Task: estimate the r2SCAN+rVV10 result for the KH(110) [Fm3̄m]/Ca₃GeO(121) [Imma] interface.
Answer: work of separation W_sep 0.74 J/m^2, shortest film–substrate distance 2.24 Å and interface dipole -1.38 eV